Compound, Symmetry, Case, Functional, Remark, Result
Be6Ni2Si, "I4_1/amd, #141", "(100) facet, without spin polarization", r²SCAN, -, surface energy γ 1.99 J/m^2
GeNS, "Pbcn, #60", -, r²SCAN, -, density 3.94 g/cm³; formation energy with respect to competing phases 176 meV/atom; E_coh 3.96 eV atom⁻¹
γ-LiO5V2, -, -, r2SCAN+U, -, G-modulus 36 GPa; elastic modulus 93 GPa
KTe2, "Pmma, #51", -, r2SCAN+rVV10, -, total magnetic moment per atom 0.00 Bohr magnetons per atom
N5Zr6, "C2/m, #12", -, r²SCAN, -, density 7.08 g/cm³; formation energy with respect to competing phases 6 meV/atom; E_coh 7.07 eV atom⁻¹; D(EF) 0.40 per eV per atom
LiN2U, "I4_1/amd, #141", -, r²SCAN, -, formation enthalpy -1.43 eV atom⁻¹
KNa5O8P2, "P2_1, #4", -, r²SCAN, -, formation enthalpy -2.36 eV atom⁻¹
C3N2Nb2Ti3, "R-3m, #166", spin-orbit: if heavy, r²SCAN, -, "α²F-weighted log-average phonon energy from r2SCAN, including any correction for SOC 32.6 meV; clean-limit λL (r2SCAN, SOC-corrected where applicable) 42 nm; clean-limit coherence length (r2SCAN, with any SOC correction) 51 nm; relative spread of the superconducting gap over the Fermi surface (r2SCAN, with any SOC correction) 33 %; product λ⟨ω²⟩ of EPC constant and mean square phonon frequency in r2SCAN, with any SOC correction 1293 meV²"
GeP2Se2Zn3, "I-42d, #122", -, HSE, -, calculated electronic band gap 1.57 eV
Bi3KO9Rb2, "P4/mmm, #123", (100) facet, r²SCAN, -, surface energy γ 0.69 J/m^2
LaSe2Tl, "Fd-3m, #227", (100) facet, r2SCAN+rVV10, -, E_vac − E_VBM 4.50 eV
MgCdCl4, R-3m, temperature: 300, Boltzmann equation in r2SCAN+rVV10, -, "directionally averaged lattice thermal conductivity κL at 300 K from the r2SCAN phonon BTE 3.50 W m-1 K-1; κ_lat along the lowest-conductivity axis (T = 300 K, r2SCAN+rVV10) 0.63 W m-1 K-1; highest-to-lowest directional ratio of lattice thermal conductivity κl at 300 K obtained by solving the BTE with r2SCAN force constants 7.88; mean relative phonon linewidth at 300 K (dispersion-corrected r2SCAN) 3.5 %; Wigner coherence term as a fraction of the total lattice thermal conductivity at 300 K (r2SCAN, Boltzmann transport) 4.73 %"
mercurous tungstate, "P2_1/c, #14", (010) facet, r²SCAN, -, E_vac − E_VBM 7.02 eV
BC8PSi8, "P3m1, #156", -, "HSE06 with spin-orbit coupling where it matters, averaged at 300 K, over all directions", -, average effective mass of holes with the HSE06 hybrid functional 0.73 m_e
O44Sn23, "C2/m, #12", -, "r2SCAN with independent particles and G0W0's gap, where absorption reaches 1 per μm", "by direct transitions alone, 1.87 eV above the indirect gap", E(α = 1 μm⁻¹) 3.65 eV
Hf2Ni2Sn, P42/mnm, "(112) surface, no spin", r²SCAN, -, E_vac − EF 4.01 eV
InGeSiP, Pmn21, -, r2SCAN+rVV10, -, V/N 23.1 Å3/atom
Hf(SO4)2, P-3m1, -, optB86b-vdW, -, total magnetic moment per atom 0.00 Bohr magnetons per atom
(SF3)(BF4), R3, -, the Bethe-Salpeter equation for an X-ray absorption spectrum (on r2SCAN's bands), -, BSE absorption cross-section at the first S K-edge peak 1.50 Mb
As2In3P, "Cmc2_1, #36", "wavelength: 850, thickness: 1500, diameter: 30, bias: 3, gap: HSE06, bands: hse06", AMSET (on HSE06's bands), -, μn (photodiode) 5480.5 cm²/(V s); μp in the photodiode 159.5 cm²/(V s)
O4Rb4Sn, "P-1, #2", -, r²SCAN, -, total magnetic moment per atom 0.00 Bohr magnetons per atom
Ba11O24RaTe4, "I4_1/a, #88", temperature: 300, r2SCAN+rVV10, -, phonon thermal conductivity along the c axis at 300 K from r2SCAN Boltzmann transport calculations 0.63 W m-1 K-1
AlLiO4Ti, "Imma, #74", -, HSEsol, without LO-TO splitting, ω_max(Γ) 719 cm⁻¹
CaO6Sn2Sr, "R-3, #148", -, HSE, -, formation enthalpy -2.26 eV atom⁻¹